Simulation summary

Within r²SCAN, a neutral Al vacancy in GaAlSb2 in C2/m (32-atom cell, from the pure elements) (remark: doubtful) is found to have a formation energy of 0.16 eV.

A neutral Si vacancy (site 3 of 3) in trigonal Pb3GeSi3C5 in No. 156 (36-atom supercell, referenced to the pure elements) was studied in GGA-PBE, where its formation energy equals 0.55 eV.

Within GGA-PBEsol, a neutral Pd vacancy in trigonal CoPdNi in No. 156 (27-atom supercell, referenced to the pure elements) is found to have a formation energy of 1.42 eV.

Within rVV10, a neutral Ti vacancy in cubic TiTaRe2 in No. 225 (32-atom supercell, referenced to the pure elements) (remark: doubtful: it includes the strain energy of another functional's geometry) is found to have a formation energy of 5.26 eV.

A neutral W-on-Ta antisite in hexagonal WTaS2Se2 in No. 187 (24-atom supercell, referenced to the pure elements) was studied in PBE+D3(BJ), where its formation energy equals 0.56 eV.

Within PET-OMat-S (machine-learned potential), a neutral Hf vacancy in trigonal hafnium ditelluride in No. 164 (in the hafnium-rich limit, using a cell of 27 atoms) (remark: doubtful: it includes the strain energy of another functional's geometry) is found to have a formation energy of 3.92 eV.

A neutral W vacancy in a sheet of WSSe (36-atom supercell, referenced to the pure elements) was studied in PET-OMat-S (machine-learned potential), where its formation energy equals 4.82 eV.

A neutral Hf-on-Ga antisite in hexagonal Hf5Ga3 in No. 193 (in the gallium-rich limit, using a cell of 32 atoms) was studied in GGA-PBEsol (remark: doubtful: it includes the strain energy of another functional's geometry), where its formation energy equals 3.36 eV.

A neutral W vacancy in a sheet of WS2 (under +1.2% of biaxial strain in its plane, 36-atom cell, W-rich) was studied in GGA-PBEsol, where its formation energy equals 6.97 eV.

A neutral W vacancy in hexagonal TaWS4 in No. 187 (24-atom supercell, referenced to the pure elements) was studied in PET-OMat-S (machine-learned potential) (remark: doubtful: it includes the strain energy of another functional's geometry), where its formation energy equals 6.03 eV.

Within rev-vdW-DF2, a neutral S vacancy (next to 3 Ge) in monoclinic SnGeSSe in No. 6 (32-atom supercell, referenced to the pure elements) is found to have a formation energy of 2.44 eV.

A neutral Ru vacancy in cubic Ru3Sb in No. 221 (in the antimony-rich limit, using a cell of 32 atoms) was studied in r²SCAN, where its formation energy equals 0.70 eV.

A neutral Mo vacancy in A15 Mo3Al in No. 223 (in the molybdenum-rich limit, using a cell of 32 atoms) was studied in GGA-PBEsol, where its formation energy equals 3.63 eV.

Within LAK, a neutral Lu-on-Y antisite (site 3 of 3) in monoclinic La2Y3LuO9 in No. 8 (30-atom supercell, referenced to the pure elements) (remark: doubtful: it includes the strain energy of another functional's geometry) is found to have a formation energy of 0.09 eV.

Within MACE-MPA-0 (machine-learned potential), a neutral H interstitial defect in tetragonal PtCuAl4 in No. 123 (24-atom supercell, referenced to the pure elements) is found to have a formation energy of 0.43 eV.

Within r²SCAN+rVV10, a neutral H interstitial defect in AlB2-type yttrium diboride (in the yttrium-rich limit, using a cell of 24 atoms) (remark: doubtful: it includes the strain energy of another functional's geometry) is found to have a formation energy of 0.01 eV.

A neutral In vacancy (site 1 of 2) in triclinic ordered In0.4Ga0.6Sb in No. 1 (30-atom supercell, referenced to the pure elements) was studied in GGA-PBE (remark: doubtful), where its formation energy equals 1.77 eV.

Within GGA-PBE, a neutral Al vacancy in tetragonal IrCoAl4 in No. 123 (24-atom supercell, referenced to the pure elements) (remark: doubtful: it includes the strain energy of another functional's geometry) is found to have a formation energy of 1.72 eV.

Within PET-OMat-S (machine-learned potential), a neutral N interstitial in C15 CaAl2 in Fd-3m (24-atom cell, Ca-rich) is found to have a formation energy of -0.80 eV.

Within revPBE+D3(BJ), a neutral Zn vacancy in ZnSiPAs in R3m (28-atom cell, from the pure elements) (remark: doubtful: it includes the strain energy of another functional's geometry) is found to have a formation energy of 2.08 eV.

A neutral Al vacancy (site 4 of 4) in monoclinic GaAl2N3 in No. 8 (36-atom supercell, referenced to the pure elements) was studied in DFT-LDA (remark: doubtful: it includes the strain energy of another functional's geometry), where its formation energy equals 10.03 eV.

A neutral W-on-Si antisite (site 2 of 3) in tetragonal HfWSn2Si4O16 in No. 115 (24-atom supercell, referenced to the pure elements) was studied in PET-OMAD-S (machine-learned potential), where its formation energy equals 5.22 eV.

Within DFT-LDA, a neutral Cr vacancy in a sheet of GeCrTe3 (30-atom cell, from the pure elements) (remark: doubtful: it includes the strain energy of another functional's geometry) is found to have a formation energy of 1.57 eV.

Within WC, a neutral Hf vacancy in monoclinic hafnium oxide (in the oxygen-rich limit, using a cell of 24 atoms) (remark: doubtful: it includes the strain energy of another functional's geometry) is found to have a formation energy of 5.57 eV.

Within MACE-MPA-0 (machine-learned potential), a neutral Ni vacancy in rhombohedral V2CoNiSi2 in No. 160 (24-atom supercell, referenced to the pure elements) is found to have a formation energy of 1.26 eV.

Within r²SCAN, a neutral Li-on-Ag antisite (next to 1 Bi, 3 In and 10 Li) in rhombohedral Li4Ag2InBi in No. 160 (32-atom supercell, referenced to the pure elements) (remark: doubtful: it includes the strain energy of another functional's geometry) is found to have a formation energy of -0.06 eV.

Within DFT-LDA, a neutral Au vacancy in AuBiTe4 in P2/m (24-atom cell, from the pure elements) (remark: doubtful: it includes the strain energy of another functional's geometry) is found to have a formation energy of 0.51 eV.

A neutral Sr vacancy (next to 12 Sr) in BaSr4 in R-3m (35-atom cell, Sr-rich) was studied in GGA-PBEsol, where its formation energy equals 1.10 eV.

A neutral O interstitial defect in 2H-niobium diselenide in No. 194 (in the niobium-rich limit, using a cell of 24 atoms) was studied in GGA-PBE (remark: doubtful: it includes the strain energy of another functional's geometry), where its formation energy equals -0.69 eV.

Within r²SCAN, a neutral Pb-on-Si antisite in tetragonal PbSiC2 in No. 115 (32-atom supercell, referenced to the pure elements) (remark: doubtful: it includes the strain energy of another functional's geometry) is found to have a formation energy of 3.06 eV.

A neutral Se-on-Pb antisite in rhombohedral MgPbSeTe in No. 160 (28-atom supercell, referenced to the pure elements) was studied in PW91 (remark: doubtful: it includes the strain energy of another functional's geometry), where its formation energy equals 2.01 eV.

Within PBE+D3, a neutral O vacancy (next to 1 Si) in tetragonal Zn4GeSiO8 in No. 82 (42-atom supercell, referenced to the pure elements) (remark: doubtful: it includes the strain energy of another functional's geometry) is found to have a formation energy of 4.96 eV.